compound; space group; system; functional; remark; result
TiW3Si2; C2/c; -; r2SCAN meta-GGA; -; formation energy -0.3 eV per atom
Al2FeGe; Pmma; -; r2SCAN meta-GGA; -; formation energy -0.2 eV per atom
Tl5Pd14CoBH4; P4/m; -; r2SCAN meta-GGA; -; computed band gap 0.0 eV
HfRhAg2O5; P1; -; r2SCAN meta-GGA; the magnetic order is undecided; net magnetic moment 0.1 μB per atom
Zn3Cr3C; Fd-3m; -; r2SCAN meta-GGA; -; formation energy 0.0 eV per atom
CuMn(CO3)2; P-1; transition: Curie; HSE06 fit to orders, Monte Carlo; -; Curie temperature by the fit to orders in HSE06 39 K
Sc2MoO5; P1; -; r2SCAN meta-GGA; -; "largest atomic moment 1.26 μB; magnetisation 0.25 T; lead of parallel spins over the best other order 3 meV per magnetic atom"
Li3Nb2O6; R32; -; r2SCAN meta-GGA; -; net magnetic moment 0.1 μB per atom
Fe5V12B2; P4/mbm; -; r2SCAN meta-GGA; -; "density 6.65 g/cm³; energy above competing phases 61 meV/atom; cohesive energy 5.05 eV/atom; states at Fermi level 0.61 per eV per atom"
FeTe2; C2/m; (001) surface; r2SCAN+rVV10; -; surface energy 0.5 J/m²
Zn2KPo2; P2/c; -; r2SCAN meta-GGA; -; volume 32 Å³ per atom
In4NiC2; C2/m; -; r2SCAN+rVV10; -; "density 6.86 g/cm³; energy above competing phases 51 meV/atom; cohesive energy 4.46 eV/atom; states at Fermi level 0.31 per eV per atom"
TiAlSe3; P2_12_12_1; -; r2SCAN+U+rVV10; -; "density 4.59 g/cm³; energy above competing phases 7 meV/atom"
MgAlH5; P21/c; -; r2SCAN meta-GGA; -; net magnetic moment 0.0 μB per atom
MnPr2TlTe5; C2/m; -; r2SCAN meta-GGA; -; formation energy -1.1 eV per atom
RhCo3Si2; P4/nmm; -; r2SCAN meta-GGA; the magnetic order is undecided; net magnetic moment 0.5 μB per atom
Mg3Sr2O5; Cmcm; -; r2SCAN meta-GGA; -; "density 4.25 g/cm³; energy above competing phases 71 meV/atom; cohesive energy 5.20 eV/atom"
AuCu8Ni3Mn4; Amm2; -; r2SCAN meta-GGA; -; volume 12 Å³ per atom
AlSr2S3; P2_1; -; r2SCAN meta-GGA; -; formation energy -1.9 eV per atom
Bi2PoTe2; C2/m; -; r2SCAN+rVV10; -; "shear modulus 19 GPa; Young's modulus 47 GPa"
Fe2AgNaS4; Pc; -; r2SCAN meta-GGA; -; volume 22 Å³ per atom
FeCuLu2O5; Pmn2_1; -; r2SCAN+U; -; "shear modulus 46 GPa; Young's modulus 126 GPa"
Mn3SiC; Cmcm; double counting: fixed, bands: r2scan, kelvin: 600; r2SCAN+DMFT at 600 K with a fixed double counting, paramagnetic; -; "paramagnet's gap by DMFT 0.0 eV; lasting local moment by DMFT 1.81 μB; instantaneous local moment by DMFT 2.52 μB"
Y3ThSbO5; Imm2; (103) surface; r2SCAN meta-GGA; -; surface energy 0.9 J/m²